DFT results

* gaseous MoO2Cl(OiPr), name: chloro(isopropoxo)dioxomolybdenum: r2SCAN-D4//ωB97X-D3(BJ) (remark: not checked against measurements) vertical ionization energy 10.53 eV, vertical electron affinity 0.67 eV, adiabatic electron affinity 1.67 eV, anion vertical detachment energy 2.25 eV
* gaseous CuCp(CNMe), name: (cyclopentadienyl)(methyl isocyanide)copper: ωB97M-V//ωB97X-D3(BJ) (remark: not checked against measurements) vertical ionization energy 7.11 eV, adiabatic ionization energy 6.92 eV
* gaseous YBr2, name: yttrium dibromide: CCSD(T)//ωB97X-D3(BJ) (remark: not checked against measurements) vertical ionization energy 6.67 eV, adiabatic ionization energy 6.61 eV, vertical electron affinity 1.62 eV, adiabatic electron affinity 1.76 eV, anion vertical detachment energy 1.78 eV
* gaseous CuCp(SMe2), name: (cyclopentadienyl)(dimethyl sulfide)copper: r2SCAN-D4//ωB97X-D3(BJ) (remark: not checked against measurements; the double hybrid and the other functionals disagree) vertical ionization energy 6.78 eV, anion vertical detachment energy (the anion is in loosely held pieces) 2.47 eV
* gaseous Zr(NH2)2(NMe2)2, name: diamidobis(dimethylamido)zirconium: ωB97M-V//ωB97X-D3(BJ) (remark: not checked against measurements) vertical ionization energy 7.81 eV, adiabatic ionization energy 6.97 eV
* gaseous RhHCl2, name: dichlorohydridorhodium: B2GP-PLYP-D3(BJ)//ωB97X-D3(BJ) (remark: not checked against measurements; a ground state's spin is unsure) vertical ionization energy 9.72 eV, adiabatic ionization energy (the cation is rearranged) 8.88 eV, vertical electron affinity 3.43 eV, adiabatic electron affinity 3.56 eV
* gaseous SnH3(NEt2), name: (diethylamido)trihydridotin: PBE0-D3(BJ)//ωB97X-D3(BJ) (remark: not checked against measurements) vertical ionization energy 7.69 eV, adiabatic ionization energy 7.13 eV
* gaseous Si3Cl8, name: octachlorotrisilane: PBE0-D3(BJ)//ωB97X-D3(BJ) vertical ionization energy 9.68 eV, adiabatic ionization energy 9.21 eV
* gaseous BBr3(CO), name: tribromo(carbonyl)boron: CCSD(T)//ωB97X-D3(BJ) (remark: not checked against measurements) vertical ionization energy 10.21 eV, adiabatic ionization energy 9.87 eV, vertical electron affinity 0.58 eV, adiabatic electron affinity 1.85 eV, anion vertical detachment energy 2.98 eV
* gaseous SnOI2, name: diiodooxotin: ωB97M-V//ωB97X-D3(BJ) (remark: not checked against measurements) vertical ionization energy 9.39 eV, adiabatic ionization energy 8.98 eV, adiabatic electron affinity 3.04 eV
* gaseous GeMe2Et, name: ethyldimethylgermanium: r2SCAN-D4//ωB97X-D3(BJ) (remark: not checked against measurements) vertical ionization energy 7.24 eV, adiabatic ionization energy 6.27 eV, vertical electron affinity 0.46 eV, adiabatic electron affinity 1.17 eV, anion vertical detachment energy 1.65 eV
* gaseous PbS2, name: lead disulfide: B2GP-PLYP-D3(BJ)//ωB97X-D3(BJ) (remark: not checked against measurements; spin-contaminated) vertical ionization energy 9.44 eV